Q: What does DD-PBE0 on HSE06 geometries give for a Cl–Sc defect pair (Cl_C–Sc_Si) in 4H-SiC (4H polytype, charge +1, spin 1/2, on the quasi-cubic site of C and the quasi-cubic site of Si, about Cs symmetry, nucleus: Cl with 3 Si at 2.24 to 2.53 Å and 1 Sc at 2.49 Å, part of the defect, 2.53 Å from the atom with the most spin) (remark: the isotropic part lacks core polarization)?
A: The isotropic ³⁵Cl hyperfine coupling a is 85.4 MHz and the axial ³⁵Cl hyperfine coupling b (A∥ = a + 2b) is 1.50 MHz.

Task: estimate the r²SCAN on HSE06 geometries result for a Cl–vacancy defect pair (Cl_O–v_O) in monoclinic ZrO2 (charge 0, spin 1/2, on the O site with 3 Zr at a mean 2.09 Å and the O site with 3 Zr at a mean 2.09 Å, about C1 symmetry, nucleus: Cl with 4 Zr at 2.42 to 3.11 Å and 2 O at 2.69 to 2.71 Å, part of the defect, 2.42 Å from the atom with the most spin) (remark: the isotropic part lacks core polarization; in a test radical the isotropic part was over 25% off the all-electron value).
Answer: isotropic ³⁵Cl hyperfine coupling a 1.49 MHz and axial ³⁵Cl hyperfine coupling b (A∥ = a + 2b) 1.48 MHz